First-principles data

When FeRu (space group C2/m) is calculated with SevenNet-l3i5 (machine-learned potential), the bulk modulus B_0 is 274 GPa.

We ran CHGNet 0.3.0 (machine-learned potential) on SrPbMgMoO6 (space group I-4) and found that its bulk modulus B_0 is 108 GPa.

We ran PET-MAD-S 1.6 (machine-learned potential) on HfGeSi4N8 (space group I-4) and found that its bulk modulus B_0 is 227 GPa.

We ran EAM (force field) on L1₂-ordered Pd3Ag and found that its bulk modulus B_0 is 172 GPa.